Compound; Symmetry; Case; Functional; Result
Ni2O7PV; Cm; Pd_Ni defect, 1 out of 6; HSE06; "unit cell dimension a 6.350 Å; b 8.441 Å; length of lattice vector c 4.745 Å; relative change in volume per atom 1.655 %"
chalcopyrite ZnSnP2; I-42d; Br substituting for P, 12.5% Br; HSE06; "unit cell dimension a 5.729 Å; length of lattice vector c 11.65 Å; average distance from the impurity site to the 4 nearest atoms 2.841 Å; relative change in volume per atom 4.691 %"
silver tetracyanoborate; P-43m; Ca_Ag defect, 1 out of 4; PBEsol; "unit cell dimension a 5.734 Å; average distance from the impurity site to the 4 nearest atoms 2.320 Å; relative change in volume per atom 2.404 %"
Al2C2TaTi3; P3m1; Ag_Ti defect (site 2 of 3), 1 out of 12; r²SCAN; "unit cell dimension a 3.057 Å; length of lattice vector c 13.85 Å; average distance from the impurity site to the 3 nearest atoms 2.443 Å; relative change in volume per atom 0.629 %"